Computed values

HfZr$_7$O$_{12}$S$_4$ (space group P2$_1$, #4) by r2SCAN meta-GGA → density ρ 6.17 g/cm^3, energy relative to competing phases 39 meV per atom, cohesive energy 7.08 eV/atom
germanium monoxide (GeO) (space group P2$_1$2$_1$2$_1$, #19) by r2SCAN meta-GGA → density ρ 4.77 g/cm^3, energy relative to competing phases 190 meV per atom, cohesive energy 4.53 eV/atom
HfPdGe (space group F$\bar{4}$3m, #216) by r2SCAN meta-GGA → density ρ 10.46 g/cm^3, energy relative to competing phases 82 meV per atom, cohesive energy 5.56 eV/atom
beryllium silicon nitride (BeSiN$_2$) (space group R3m, #160) by r2SCAN meta-GGA → density ρ 3.22 g/cm^3, energy relative to competing phases 166 meV per atom, cohesive energy 5.74 eV/atom [measured: BeSiN2 (wurtzite, P63mc): density 3.24 g/cm³ (X-ray density)]
V$_7$Fe$_{17}$Ga$_4$Al$_4$ (space group P4/mmm, #123) by r2SCAN meta-GGA → density ρ 7.57 g/cm^3, energy relative to competing phases 36 meV per atom, cohesive energy 4.48 eV/atom, density of states at the Fermi energy 0.24 per eV per atom
CoAuO$_2$ (space group R$\bar{3}$m, #166) by r2SCAN+U → density ρ 10.88 g/cm^3, energy relative to competing phases -36 meV per atom
Ba$_3$Pb$_2$Be$_4$Ti$_4$O$_{17}$ (space group C2, #5) by r2SCAN meta-GGA → density ρ 6.20 g/cm^3, energy relative to competing phases 63 meV per atom, cohesive energy 6.07 eV/atom
Bi2NiO4 (space group P4/ncc) by r2SCAN+U → density ρ 8.78 g/cm^3
Nb$_2$B$_2$C (space group P$\bar{6}$m2, #187) by r2SCAN meta-GGA → density ρ 7.27 g/cm^3, energy relative to competing phases 35 meV per atom, cohesive energy 7.27 eV/atom, density of states at the Fermi energy 0.31 per eV per atom
PtGeTe (space group Pca2$_1$, #29) by DFT (PBEsol) → density ρ 10.71 g/cm^3, energy relative to competing phases -98 meV per atom, density of states at the Fermi energy 0.02 per eV per atom
Pb$_2$HfTiO$_6$ (space group R3, #146) by r2SCAN meta-GGA → density ρ 9.17 g/cm^3, energy relative to competing phases 25 meV per atom, cohesive energy 6.01 eV/atom
BaAuO$_2$ (space group P4/mmm, #123) by r2SCAN meta-GGA → density ρ 8.96 g/cm^3, cohesive energy 4.35 eV/atom, density of states at the Fermi energy 0.112 per eV per atom
TlGeTe$_2$ (space group I4/mcm, #140) by r2SCAN+rVV10 → density ρ 7.17 g/cm^3, energy relative to competing phases 22 meV per atom, cohesive energy 3.04 eV/atom, density of states at the Fermi energy 0.26 per eV per atom
CaIrP (space group P2$_1$3, #198) by r2SCAN meta-GGA → density ρ 7.40 g/cm^3, energy relative to competing phases -92 meV per atom, cohesive energy 5.33 eV/atom, density of states at the Fermi energy 0.19 per eV per atom
Ge$_2$N$_3$H (space group P6$_3$/m, #176) by r2SCAN meta-GGA → density ρ 3.57 g/cm^3, energy relative to competing phases 49 meV per atom, cohesive energy 4.24 eV/atom
Nd3In2Al3O12 (space group Ia-3d) by r2SCAN meta-GGA → density ρ 6.09 g/cm^3, energy relative to competing phases 23 meV per atom
CaYHf$_2$N$_4$ (space group R$\bar{3}$m, #166) by r2SCAN meta-GGA → density ρ 8.72 g/cm^3, energy relative to competing phases -9 meV per atom, density of states at the Fermi energy 0.15 per eV per atom
ErHg (space group Pm$\bar{3}$m, #221) by r2SCAN meta-GGA → density ρ 12.52 g/cm^3, energy relative to competing phases -57 meV per atom, density of states at the Fermi energy 0.61 per eV per atom
Pb$_2$TiVO$_6$ (space group I4mm, #107) by r2SCAN meta-GGA → density ρ 7.52 g/cm^3, energy relative to competing phases 14 meV per atom, cohesive energy 5.54 eV/atom
V3P5 (space group Cm) by r2SCAN meta-GGA → density ρ 4.77 g/cm^3, energy relative to competing phases 24 meV per atom, cohesive energy 4.57 eV/atom, density of states at the Fermi energy 0.16 per eV per atom
MgGa$_5$O$_8$ (space group P4$_3$32, #212) by r2SCAN meta-GGA → density ρ 5.67 g/cm^3, energy relative to competing phases 105 meV per atom, cohesive energy 4.85 eV/atom, density of states at the Fermi energy 0.08 per eV per atom
NaLi$_3$Be$_2$F$_8$ (space group Ima2, #46) by r2SCAN meta-GGA → density ρ 2.62 g/cm^3, energy relative to competing phases 38 meV per atom, cohesive energy 4.73 eV/atom
Hf$_2$CN (space group R$\bar{3}$m, #166) by r2SCAN meta-GGA → density ρ 13.19 g/cm^3, energy relative to competing phases 9 meV per atom, cohesive energy 7.84 eV/atom, density of states at the Fermi energy 0.22 per eV per atom
CdZn$_2$As$_2$ (space group I4$_1$/acd, #142) by r2SCAN meta-GGA → density ρ 5.92 g/cm^3, energy relative to competing phases 24 meV per atom, cohesive energy 2.13 eV/atom